Simulation summary

Within r2SCAN+U+rVV10, GeVF8 (Pmna) (temperature: 300) (remark: without scattering by spins) is found to have a lattice thermal conductivity in r2SCAN+U with dispersion forces at 300 K in the best direction of 8.1 W/(m K), a mean lattice thermal conductivity with one isotope of each element at 300 K by the Boltzmann equation in r2SCAN+U of 4.86 W/(m K), a lattice thermal conductivity along a at 300 K by the Boltzmann equation in r2SCAN+U of 8.06 W/(m K), a lattice thermal conductivity along b at 300 K by the Boltzmann equation in r2SCAN+U of 0.98 W/(m K) and a lattice thermal conductivity along c at 300 K by the Boltzmann equation in r2SCAN+U of 5.50 W/(m K).